monoclinic zirconium oxide [No. 14], La_Zr–Cl_O center, charge +1, spin 1/2, on the O site with 3 Zr at a mean 2.09 Å, about C1 symmetry, nucleus: Zr with 6 O at 2.04 to 2.23 Å and 1 Cl at 2.60 Å, 4.94 Å from the atom with the most spin
functional: r2SCAN on HSE06 geometries
remark: this charge is never the stable one
⁹¹Zr quadrupole coupling constant C_Q: -44.6 MHz
∫(ρ↑ − ρ↓) dV over the atom's Voronoi cell: 0.016 electrons